First-principles data

Within DFT (PBEsol), Cd2Zn2SSe3 in P3m1 is found to have an elastic Debye temperature θ_D of 224.6 K. Within DFT (PBEsol), ScPb in Pnma is found to have an elastic Debye temperature θ_D of 203.0 K. GaAl2Sb3 in P3m1 was studied in optPBE-vdW, where its elastic Debye temperature θ_D equals 265.4 K. ScTiNi in Pnma was studied in r2SCAN meta-GGA, where its elastic Debye temperature θ_D equals 383.1 K. Sr4Cd3Ga in Pmm2 was studied in r2SCAN meta-GGA, where its elastic Debye temperature θ_D equals 161.8 K. Within r2SCAN meta-GGA, TiOsFeAl in F-43m is found to have an elastic Debye temperature θ_D of 407.5 K. Na3RuF7 in Cm was studied in DFT (PBEsol), where its elastic Debye temperature θ_D equals 262.1 K. Within r2SCAN meta-GGA, MgTaCo2 in Fm-3m (fixed MgTaRu2 cell) is found to have an elastic Debye temperature θ_D of 382.2 K.